Compound & System & Method & Remark & Electronic reaction energy [eV] & Reaction free energy with each gas at 1 bar (200 °C) [eV] & Reaction free energy with each gas at 1 bar (300 °C) [eV] & Reaction free energy with each gas at 1 bar (400 °C) [eV] \\
\hline
the reaction Nb(CH3O)5(g) + 2/3 Si3H8(g) → NbSi2(s) + 5 CO(g) + 61/6 H2(g) & - & rev-vdW-DF2 & this method missed its lab check, putting depositions too far uphill & 9.09 & -0.88 & -2.55 & -4.23 \\
the reaction MoF5(g) + 5/3 NH3(g) → Mo(s) + 5/6 N2(g) + 5 HF(g) & - & RPBE//rev-vdW-DF2 & this method missed its lab check, putting depositions too far uphill & 2.01 & -0.04 & -0.43 & -0.82 \\
reaction Ni(tmeda)Cl2(g) + 5/2 SiH3N(CH3)2(g) → NiSi2(s) + tmeda(g) + 1/2 SiCl4(g) + 5/2 CH3NCH2(g) + 5 H2(g) & tmeda: tetramethylethylenediamine & r2SCAN+rVV10//rev-vdW-DF2 & this method missed its lab check, putting depositions too far uphill & 2.41 & -1.61 & -2.30 & -3.00 \\
the reaction 1/2 [RhCl(CO)2]2(g) + 1/4 Si2H6(g) → Rh(s) + 1/2 SiCl2(g) + 2 CO(g) + 3/4 H2(g) & - & rev-vdW-DF2 & this method missed its lab check, putting depositions too far uphill & 1.47 & -0.33 & -0.67 & -1.00 \\